Calculated properties

AB-type thermal TiSi2 ALD with TiBr4 (A) and SiH3CH3 (B) on Si-terminated C49-TiSi2(021) (lattice constants a < c < b), doses: 10 Pa for 2 s then 100 Pa for 10 s, with 5 s purges; a mean-field microkinetic model on r2SCAN+rVV10//rev-vdW-DF2 (worse than guessing on published processes) (remark: this model missed its lab check; saturation is unsure, as dense layers rebuild the surface; no growth of TiSi2, with solid SiC favoured; that may be false, as this functional puts deposition too far uphill); net Si atom uptake per ALD cycle at 100 °C 0.00 atoms/nm²; net Ti atom uptake per ALD cycle at 100 °C 0.00 atoms/nm²; net Si atom uptake per ALD cycle at 200 °C 0.00 atoms/nm²; net Ti atom uptake per ALD cycle at 200 °C 0.00 atoms/nm²
thermal ALD of TiSi on Si-terminated TiSi(210) (axes b < c < a) from Ti(N(CH3)2)3Cp, then SiH3Cl, doses: 10 Pa for 2 s then 100 Pa for 10 s, with 5 s purges; a mean-field microkinetic model on r2SCAN+rVV10//rev-vdW-DF2 (worse than guessing on published processes) (remark: this model missed its lab check; the model has no sink for the precursor's carbon, so any that stays limits growth; no growth of TiSi, with solid SiC favoured; that may be false, as this functional puts deposition too far uphill); net Si atom uptake per ALD cycle at 400 °C 0.00 atoms/nm²; net Ti atom uptake per ALD cycle at 400 °C 0.00 atoms/nm²
thermal ALD of Ti5Si3 on Si/Ti-terminated Ti5Si3(0001) from TiCpCl3, then SiH2Cl2, doses: 10 Pa for 2 s then 100 Pa for 10 s, with 5 s purges; a mean-field microkinetic model on rev-vdW-DF2 (worse than guessing on published processes) (remark: this model missed its lab check; the model has no sink for the precursor's carbon, so any that stays limits growth; some by-products' volatility is assumed; etching; that may be false, as this functional puts deposition too far uphill); net Si atom uptake per ALD cycle at 200 °C -0.40 atoms/nm²; net Ti atom uptake per ALD cycle at 200 °C -0.67 atoms/nm²
thermal ALD of CoSi2 on Si-terminated CoSi2(111) from CoCp(CO)2, then SiH3N(CH3)2, doses: 10 Pa for 2 s then 100 Pa for 10 s, with 5 s purges; a mean-field microkinetic model on r2SCAN+rVV10//rev-vdW-DF2 (worse than guessing on published processes) (remark: this model missed its lab check; growth from the precursor alone may be false; the model has no sink for the precursor's carbon, so any that stays limits growth; no growth of CoSi2, with solid C favoured; that may be false, as this functional puts deposition too far uphill); net Si atom uptake per ALD cycle at 400 °C 0.037 atoms/nm²